{"compound": "Ba2AsS3I", "space_group": "Pnma", "system": "vacant S site (Va_{S})", "method": "the study of a defect in DD-RSH-CAM (with r²SCAN+rVV10's lattice and size correction)", "DD-RSH-CAM energy separation between the deepest defect level and the nearer of the VBM and CBM [eV]": 1.98, "anion vacancy donor level below the conduction band minimum (DD-RSH-CAM) [eV]": 2.15}
{"compound": "zincblende gallium(III) arsenide", "space_group": "F-43m", "system": "Al interstitial (Al_{i})", "method": "the study of a defect in DD-RSH-CAM (with r²SCAN's lattice and size correction)", "DD-RSH-CAM energy separation between the deepest defect level and the nearer of the VBM and CBM [eV]": 0.68}
{"compound": "CdZn3S4", "space_group": "P-43m", "system": "Co interstitial (Co_{i})", "method": "the study of a defect in DD-RSH-CAM (with r²SCAN's lattice and size correction)", "DD-RSH-CAM energy separation between the deepest defect level and the nearer of the VBM and CBM [eV]": 0.99}
{"compound": "InGa3As4", "space_group": "P-43m", "system": "native Ga interstitial (Ga_{i})", "method": "the study of a defect in DD-RSH-CAM (with r²SCAN+rVV10's lattice and size correction)", "DD-RSH-CAM energy separation between the deepest defect level and the nearer of the VBM and CBM [eV]": 0.26}
{"compound": "wurtzite GaN", "space_group": "P63mc", "system": "interstitial Ga", "method": "the study of a defect in DD-RSH-CAM (with r²SCAN's lattice and size correction)", "DD-RSH-CAM energy separation between the deepest defect level and the nearer of the VBM and CBM [eV]": 1.10}
{"compound": "α-arsenic selenide", "system": "native As interstitial (As_{i})", "method": "the study of a defect in DD-RSH-CAM (with r²SCAN+rVV10's lattice and size correction)", "DD-RSH-CAM energy separation between the deepest defect level and the nearer of the VBM and CBM [eV]": 0.54}
{"compound": "magnesium aluminum oxide spinel", "system": "native Al interstitial (Al_{i})", "method": "the study of a defect in DD-RSH-CAM (on r²SCAN's structures)", "DD-RSH-CAM energy separation between the deepest defect level and the nearer of the VBM and CBM [eV]": 2.67}
{"compound": "Ca2MgO3", "space_group": "P-3m1", "system": "vacant O site (Va_{O})", "method": "the study of a defect in DD-RSH-CAM (with r²SCAN's lattice and size correction)", "DD-RSH-CAM energy separation between the deepest defect level and the nearer of the VBM and CBM [eV]": 3.64, "anion vacancy donor level below the conduction band minimum (DD-RSH-CAM) [eV]": 2.57}
{"compound": "CaSn2P2", "space_group": "P63/mmc", "system": "vacant Ca site (Va_{Ca})", "method": "the study of a defect in DD-RSH-CAM (with r²SCAN+rVV10's lattice and size correction)", "DD-RSH-CAM energy separation between the deepest defect level and the nearer of the VBM and CBM [eV]": 0.17}
{"compound": "In3GaO6", "space_group": "Ia-3", "system": "interstitial Cu", "method": "the study of a defect in DD-RSH-CAM (with r²SCAN's lattice and size correction)", "DD-RSH-CAM energy separation between the deepest defect level and the nearer of the VBM and CBM [eV]": 0.58}
{"compound": "Ca4Bi2O", "space_group": "I4/mmm", "system": "Sr interstitial (Sr_{i})", "method": "the study of a defect in DD-RSH-CAM (with r²SCAN+rVV10's lattice and size correction)", "DD-RSH-CAM energy separation between the deepest defect level and the nearer of the VBM and CBM [eV]": 0.09}